First-principles data

## W₄Ni in I4/m, biaxially strained by -1% in the (001) plane
DFT (r2SCAN) results
calculated band gap: 0.0 eV

## ordered In₀.₂₅Sc₀.₇₅N in Imm2, same cell size and shape as GaSc₃N₄
hybrid DFT (HSE06) results
calculated band gap: 2.6 eV

## Ta₂HfGe₃C₆ in P3m1
MGGAC results
calculated band gap: 0.0 eV

## WMo₆ in I4/mmm
PBEsol+SOC results
calculated band gap: 0.0 eV

## HfZrVSe6 in R3
SCAN+rVV10 results
calculated band gap: 0.0 eV

## C₄H₈N₁₀O₈ in P1̄, biaxially strained by +1.6% in the (010) plane
ωB97X results
calculated band gap: 8.6 eV

## TaPt3Se8 in C2/m, at 2 GPa
r2SCAN+D3(BJ) results
calculated band gap: 0.0 eV

## BaLaMn₂S₅ in P4/mmm, biaxially strained by -0.75% in the (001) plane
vdW-DF-cx results
calculated band gap: 0.0 eV